First-principles data

Calculations on Co4Cu in I4/m with r²SCAN yield a states at the Fermi level per eV per atom of its element (Co 3d) of 0.82 and a states at the Fermi level per eV per atom of its element (Cu 3d) of 0.17.

With r²SCAN, we obtain for TiV6Ga in Amm2 a states at the Fermi level per eV per atom of its element (Ti 3d) of 0.77, a states at the Fermi level per eV per atom of its element (V 3d) of 0.84, a states at the Fermi level per eV per atom of its element (Ga 4s) of 0.018 and a states at the Fermi level per eV per atom of its element (Ga 4p) of 0.21.